First-principles data

rhombohedral CsAu3 (space group R-3m, no. 166) | r2SCAN, from the optical spectrum | ω_p,intra: 6.17 eV